First-principles data

α-quartz SiO₂(0001) surface, d_slab = 11.0 Å
functional: MS2
electron affinity χ: 4.57 eV
measured: SiO2 (phase not stated): electron affinity = 0.9 eV

tetragonal Cr1 O4 V1(110) surface (space group I4₁md), d_slab = 4.6 Å
functional: GGA-PBE
electron affinity χ: 5.57 eV

monoclinic Pt1 S3 Se3 Sn2 (space group Cm), nanosheet, 1L
functional: optB86b-vdW
remark: doubtful
electron affinity χ: 4.87 eV

GaAl2PAs2 (space group Imm2), (010) surface, 6.0 Å film
functional: HSE06@PBE
electron affinity χ: 4.64 eV

rhombohedral Bi2 Te3 (space group R3̄m), nanosheet, 2-layer
functional: PBE+D3(BJ)
electron affinity χ: 4.42 eV
measured: Bi2 Te3 (R-3m): electron affinity = 5.2 eV

W2MoTe3Se3, sheet
functional: r²SCAN
remark: doubtful
electron affinity χ: 3.92 eV

orthorhombic As1 In5 P4(100) surface (space group Imm2), d_slab = 8.5 Å
functional: PBE0@PBE
electron affinity χ: 3.60 eV

monoclinic Se1 Sn3 Te2(010) surface (space group C2/m), d_slab = 13.1 Å
functional: GGA-PBEsol
electron affinity χ: 4.09 eV

P, Sb substituting for P in a sheet, under +0.8% of biaxial strain in its plane, 3.12% Sb
functional: HSE
remark: doubtful
electron affinity χ: 3.73 eV

Al2 Ga1 In1 Se4, nanosheet
functional: r²SCAN+D3(BJ)
remark: doubtful
electron affinity χ: 3.89 eV

tetragonal scheelite BiVO₄(001) surface (space group I4₁/a), d_slab = 5.9 Å
functional: GGA-PBE
electron affinity χ: 4.72 eV

monoclinic Al1 Ga2 Li3 S6 (space group C2), nanosheet, 3-layer
functional: PBE+D3(BJ)
electron affinity χ: 4.62 eV

GaN, (110) film, about 11 Å thick, with B for the outermost Ga
functional: GGA-PBE
electron affinity χ: 4.88 eV

trigonal C2 Si1 Ti1(112̄0) surface (space group P3m1), d_slab = 4.9 Å
functional: GGA-PBE
electron affinity χ: 3.81 eV

WMoSe4 (space group Pmmn), sheet, 2 layers
functional: PBE+D3(BJ)
electron affinity χ: 3.83 eV

rhombohedral Al1 Ga4 N3 P2(112̄0) surface (space group R3m), d_slab = 6.8 Å
functional: r²SCAN
electron affinity χ: 3.84 eV